Simulation summary

HSE06-D3(BJ)//r²SCAN+rVV10 predicts that the etch step (*Si)2(*SiF)SiF + F2(g) → (*Si)2SiF2 + *SiF2 (F2 breaking the Si-Si dimer bond; doped with As; As in place of a subsurface Si, two bonds from the site) on (2×1)-reconstructed Si(100) surface with each dimer atom capped by a single F (supercell cross-section 1.18 nm²) (remark: a state is metallic, and so sensitive to the k-mesh; for very heavy doping, and the dopant's effect is uncertain by about 0.1 eV; its electronic state is in doubt; its k-points omit Γ, so the gap may be too wide) has a theoretical E_LUMO − E_HOMO of the reacted thin slab (surface states counted, any gas product removed) of 0.00 eV.
HSE06-D3(BJ)//r²SCAN+rVV10 predicts that the reaction O-SiMe(OMe)2* + H2O → O-SiMe(OH)(OMe)* + MeOH (co-reactant's ligand exchange; following O-H* + SiMe(OMe)3 → O-SiMe(OMe)2* + MeOH; the grafted Si is bonded to one O of the surface) on hydroxylated α-cristobalite SiO₂(101) (single silanols, 4.9 OH/nm²) (slab area 1.63 nm² per cell) has a theoretical pre-reaction bandgap of the thin slab with surface states included of 7.40 eV, a vacuum-referenced highest occupied level of the unreacted slab of -8.23 eV, a vacuum-referenced LUMO level of the slab prior to the reaction of -0.83 eV, a theoretical band gap Eg of the thin slab with surface states at the transition-state geometry of 6.21 eV, a theoretical thin-slab band gap with surface states for the product surface after any gaseous product has desorbed of 6.88 eV and an E_HOMO (slab, vs. vacuum, after reaction, any gas product removed) of -8.15 eV.